- monoclinic BiSbSi$_2$O$_7$ (C2): HSE06 heat of formation -2.12 eV/atom
- PbSnTe2 (P-1), P-1 order: MS-B86bl (remark: doubtful: it includes the strain energy of another functional's geometry) heat of formation -0.32 eV/atom
- Ba4C2N4Br2ICl (P1): r²SCAN heat of formation -1.71 eV/atom
- tetragonal Pt$_2$NbGe$_2$ (I4/mmm): vdW-DF2 heat of formation 0.13 eV/atom
- tetragonal MnGe$_4$Se$_5$ (I4): LDA (remark: not the ground state; doubtful: it includes the strain energy of another functional's geometry) heat of formation -0.19 eV/atom
- orthorhombic YZn$_4$In (Cmmm): LDA (remark: doubtful: it includes the strain energy of another functional's geometry) heat of formation -0.29 eV/atom
- triclinic Pb$_2$Sn$_2$HgTe$_5$ (P1): HSE06 (remark: doubtful: it includes the strain energy of another functional's geometry) heat of formation -0.28 eV/atom
- monoclinic SnMo$_2$Se$_4$Te$_2$ (Cm): HSE06 (remark: doubtful: it includes the strain energy of another functional's geometry) heat of formation -0.29 eV/atom
- monoclinic NbWS$_2$Se$_2$ (Pm): rev-vdW-DF2 heat of formation -0.88 eV/atom
- Sc6Ru3Rh2 (Immm): r²SCAN heat of formation -0.70 eV/atom
- tetragonal Hf$_2$FeIn (P4/mmm): PBEsol heat of formation -0.26 eV/atom
- cubic ZrPdAgTl (F$\bar{4}$3m): r²SCAN heat of formation -0.26 eV/atom